First-principles data

LAK on r2SCAN geometries gives bulk ZnO (P63mc) in which rhenium occupies 2.78% of the zinc positions (impurity density 1.2×10²¹ cm⁻³) (periodic charge-neutral dopants, lattice of the undoped crystal from r2SCAN, site point group 1, no spin-orbit coupling) (remark: not checked against measurements; another form is close in energy, and other methods may prefer it; the conduction band edge is ill-defined) a dopant-induced shift of the lowest split conduction-band-edge level in the minority spin channel of -0.502 eV, a spectral weight of the lowest level of the split conduction band edge (minority spin) of 54 %, a shift of the second-lowest minority-spin CBM-derived level upon doping of 0.603 eV and a minority-spin spectral weight of the second-lowest CBM sublevel of 41 %. a collision-limit estimate on ωB97M-V//PBE0-D3(BJ) gives the gas-phase reaction [LaMe3]2 → 2 LaMe3 (remark: not checked against measurements) a log10(k∞,max/s⁻¹) at 200 °C of -5.4, a log10(k∞,max/s⁻¹) at 300 °C of -1.1 and a log10(k∞,max/s⁻¹) at 400 °C of 2.0. HSE predicts that a C atom occupying an O lattice site complexed with a Cu interstitial in α-Al₂O₃ in R3̄c (charge +1, spin 1, about C1 symmetry, nucleus: Cu with 1 C at 1.89 Å, 5 O at 1.98 to 2.11 Å and 2 Al at 2.21 to 2.27 Å, part of the defect, 1.89 Å from the atom with the most spin) (remark: transition-metal guests' couplings missed their lab check; the orbital term is left out, and may be large) has a ⁶³Cu anisotropic hyperfine constant b (A∥ = a + 2b) of 111 MHz. r2SCAN+rVV10 on rescaled r2SCAN geometries predicts that the bound vacancy–nitrogen pair in Re in P6₃/mmc (remark: not checked against measurements) has a log₁₀ c_v for 50% N trapping at 100 °C (c_v in vacancies per host atom) of -14.2, a log₁₀ c_v for 50% N trapping at 400 °C (c_v in vacancies per host atom) of -8.2 and a log₁₀ c_v for 50% N trapping at 800 °C (c_v in vacancies per host atom) of -5.5. HSE predicts that oxygen vacancy with incorporated hydrogen near the interface between amorphous HfO₂ and the amorphous SiO₂ beneath it (within non-crystalline HfO₂, 2.7 Å from interface no. 1) (remark: one site in one model; includes a wider rearrangement of the stack; a lower structure may be missing; the passivant doesn't stay bonded at the defect; a nearby site is lower; a lower state of another sort isn't counted; not checked against measurements) has an energy required to remove the H atom to a free atom, with the Fermi level at the VBM of amorphous HfO₂ of 4.93 eV. ωB97M-V//ωB97X-D3(BJ) gives the product complex of the gas-phase ligand exchange V(N(CH3)2)4 + SiH2Cl2 → V(N(CH3)2)3Cl + SiH2ClN(CH3)2 (spin doublet) (remark: not checked against measurements) an enthalpy minus the summed enthalpies of the isolated reactants, all at 298 K of -82.1 kJ mol⁻¹. r2SCAN on r2SCAN+rVV10 geometries predicts that a C atom (in CHF2; bonded to H and 2 F, and to N of the surface) of reacted CF2 (turned into CHF2 (with H from the slab, on N)) on (NH₂ + H)/Si(100)-(2×1) (one pair per dimer, all NH₂ on one side of the row) (at a coverage of 0.85/nm²) (remark: other products may be lower; less sure, as electrons probably drifted into a level that the hole pulls down) has a Bader charge of C with the core hole (hole charge included) of 0.49 e and a core-hole-induced increase in the adsorbate's Bader electron count (overestimates CT) of 0.89. HSE gives an O vacancy near the interface of SiO2 on Si(110) (2.6 Å into the amorphous SiO2 from interface 2, at a site bonded to 2 Si) (remark: one site in one model; shallow levels aren't counted) a stable defect charge state q from VBM to CBM of Si of 0.00 e. PBEsol on rescaled r2SCAN geometries gives a S interstitial in Ti₅Si₃ in P6₃/mcm (lowest-energy site, S coordinated by 6 Ti, S from H₂S with H₂ released) (remark: not checked against measurements) a heat of solution without zero-point correction of -3.15 eV and a solution energy including r2SCAN zero-point energy of -3.22 eV. HSE06 on r2SCAN geometries gives a Ga atom (bonded to 4 O; 2.93 Å from the defect) at an O vacancy holding two H (charge +2; as one H on metal and a hydroxyl; the missing O was bonded to 1 In, 1 Ga and 2 Zn; nearest metals Zn at 1.9 Å, Zn at 2.0 Å, Ga at 2.2 Å, In at 2.4 Å and Ga at 3.5 Å) in amorphous In-Ga-Zn-O (In:Ga:Zn = 1:4:1) (remark: such values missed their lab check; a learned potential made the glass; the structure isn't a minimum in HSE06) a ⁷¹Ga quadrupole coupling constant (C_Q) of 20.0 MHz. HSE gives a V_O + NH complex near the a-SiO₂/a-InGaZnO₄ interface (within non-crystalline SiO₂, 0.3 Å from interface no. 1) (remark: one site in one model; the passivant doesn't stay bonded at the defect) a total spin moment in charge state +4 of 2 μB and a peak single-atom spin from Hirshfeld population analysis, on O, in the +4 charge state of 0.87 μB. binary-encounter-Bethe (BEB) theory on G0W0 levels//ωB97X-D3(BJ) gives gaseous BMe3(PMe3) (name: trimethyl(trimethylphosphine)boron) (remark: not checked against measurements) a total electron-impact ionization cross section at 70 eV of 26.2 Å², a total electron-impact ionization cross section at 100 eV of 25.0 Å², a total electron-impact ionization cross section at 200 eV of 19.3 Å², a total electron-impact ionization cross section at 500 eV of 11.0 Å² and a total electron-impact ionization cross section at 1000 eV of 6.62 Å². r2SCAN+rVV10 predicts that wurtzite-type GaN with lithium substituted on 8.33% and zirconium on 16.7% of the cation sites (relaxed lattice parameters and positions (zero stress), one Ga₃₆Zr₈Li₄N₄₈ SQS, no configurational averaging) (remark: not checked against measurements) has a c-axis longitudinal acoustic velocity with piezoelectric stiffening of 6.94 km s⁻¹. r2SCAN with HSE06 band edges gives Ru on Si's site in ZrSiO4 in I41/amd (remark: a further charge may be stable; the carriers may be the host's own; a charge may not be stable) a highest stable charge state of 3 e and a lowest stable charge state of -4 e. r2SCAN molecular dynamics gives one impact of a neutral 25 eV Ar atom on (1̄11)-oriented hydroxylated monoclinic HfO₂ with 2.3 terminal and 2.3 bridging OH per nm², after 4.6 per nm² of its OH were swapped for Cl (impinging along the normal, aimed 0.1 Å from the highest Hf, with the line 1.97 Å from an Cl atom 1.2 Å over the top and 0.10 Å from an Hf atom 0.3 Å under the top, surface at 0 K, depths below the host's highest atom (above it negative)) (remark: the total energy wasn't well conserved; one trajectory, not a mean) a ΔE_pot(t = 1.2 fs) of -0.01 eV, a ΔE_pot(t = 7.1 fs) of 0.09 eV, a ΔE_pot(t = 13 fs) of 0.72 eV, a ΔE_pot(t = 19 fs) of 2.50 eV, a ΔE_pot(t = 25.2 fs) of 5.86 eV and a ΔE_pot(t = 33.4 fs) of 18.43 eV. B2GP-PLYP-D3(BJ)//ωB97X-D3(BJ) predicts that the gas-phase dissociation Cr(CO)4(SMe2) → Cr(CO)4 + Me2S (remark: not checked against measurements) has a 0 K bond dissociation energy of 1.83 eV. r2SCAN + T-matrix and Boltzmann transport gives a P atom occupying an Al lattice site in AlSb in F4̄3m (charge state +1, 1 unpaired electron, free-carrier scattering neglected, defect concentration 1 × 10²⁰ cm⁻³) (remark: this method missed its lab check on dopants that give free carriers; the defect's scattering is probably a little low; leaves out scattering by the defect's spin or reorientation) a lattice contribution to the thermal conductivity at 200 K of 32.8 W/(m K), a lattice contribution to the thermal conductivity at 400 K of 20.4 W/(m K) and a lattice contribution to the thermal conductivity at 600 K of 14.7 W/(m K). HSE06+D3(BJ)//r2SCAN+rVV10 predicts that a 6-atom Bi nanocluster on a single-layer 1T-SnS₂ nanosheet (most stable configuration found, no reaction with the surface) (remark: the same calculation in r2SCAN+rVV10 missed its lab check; the intact adatom is only metastable) has a per-atom dissociation energy of the supported cluster into isolated adatoms of 1.59 eV. r²SCAN gives a Nb atom occupying a Hf lattice site in HfB₂ in P6/mmm (remark: not checked against measurements; may not be converged with the cell's size) a defect formation energy of dissolved Nb, chemical potentials fixed by bulk Nb and bulk Hf of 0.89 eV. r²SCAN predicts that an O₂ molecule at an interstitial site in amorphous InGaZnO with an In:Ga:Zn ratio of 2:1:3 (at a site beside a void where it rests at charge 0 as a triplet O₂ molecule, O–Zn bonds of 2.28 Å and 2.19 Å, Fermi level at the conduction band minimum, against O₂ gas) (remark: a learned potential made the glass; not checked against measurements, and a related check on crystals missed; without dispersion; one site in one model) has a defect formation energy E^f[X^q] for q = -1 of 0.11 eV and a defect formation energy E^f[X^q] for q = -2 of -0.23 eV. DD-r2SCAN gives a C atom occupying a N lattice site complexed with a Si atom occupying a B lattice site in BN in F4̄3m (ground-state configuration in each charge state) (remark: not checked against measurements) a charge-state transition level (0/1+) referenced to the VBM of 0.33 eV, a dε(+1/0)/dP, referenced to the VBM of 1 meV/GPa and a d[E_C − ε(+1/0)]/dP of 3 meV/GPa. r²SCAN gives a primary knock-on gallium atom in GaN in P6₃mc (wurtzite, PKA bonded to 4 N, 192-atom supercell at 0 K, recoil along [-0.52 1 -0.48 0.13], 41° from the nearest bond direction, impact parameter 0.5 Å to the Ga atom 3.2 Å ahead, single trajectory at 46.9 eV recoil energy) (remark: not checked against measurements) a stored defect energy after relaxation of 15.82 eV. RPBE//rev-vdW-DF2 predicts that Al(CH₃)₃Br* dissociation into Al(CH₃)₃* and Br* on Al-terminated Al₃Ta(110) with 8.6 preadsorbed C atoms per nm² (1.4 nm² of surface per periodic cell) (remark: the layer has a lower arrangement that the search missed; the surface itself rearranges; counts from the reactant's rearranged layer; may include a further rebuilding of the surface; the clean surface's value is doubtful) has a transition-state energy relative to that on the clean surface, both referenced to the gas phase of -0.16 eV. r2SCAN+rVV10 gives one He atom in amorphous-phase GeO₂ (at one cell's bottleneck, in a ring of 8 Ge and 8 O atoms, centred 1.98 Å from the nearest atom of the undisturbed glass, closest contact He to O 2.28 Å) (remark: not checked against measurements; a learned potential made the glass) an E_TS − E_gas for permeation (TS: highest point of the easiest path through the glass, gas: free-gas reference state) of 0.42 eV, a diffusion barrier (highest point on the lowest-barrier path through the glass, relative to the lowest-energy site) of 0.47 eV and a change in the permeation barrier due to zero-point motion of 0.05 eV.